{"compound": "hexagonal ordered W₀.₇₅Mo₀.₂₅S₂", "space_group": "#187", "system": "-4.5% biaxial strain in the (0001) plane, other dimensions held", "method": "vdW-DF-cx", "strain energy [meV/atom]": 74.13, "direction-averaged in-plane stress σip (positive for tension) [GPa]": -16.47}